| Crystal | Symmetry | Theory | Density of states within about 0.4 eV of the Fermi level [states/eV per atom] | Shear modulus (Hill average) [GPa] | Young's modulus (Hill average) [GPa] | Elastic constant C11 [GPa] | Elastic constant C12 [GPa] | Elastic constant C44 [GPa] |
|---|---|---|---|---|---|---|---|---|
| IrO2 | Pa-3 | DFT (r2SCAN) | 0.621 | 153.2 | 397.3 | 498.2 | 239.0 | 171.4 |